* ordered Mg₀.₅Cd₀.₅Te (P3m1), uniaxial [112̄0] strain of +3%: DFT (LDA) strain energy Es 3.201 meV atom⁻¹, σ (uniaxial, tension positive) 1.057 GPa
* westerveldite (FeAs), (001) biaxial strain, ε = -3%: PET-OMat-S (machine-learned potential) strain energy Es 24.43 meV atom⁻¹, mean in-plane stress σ∥ (positive = tensile) -10.03 GPa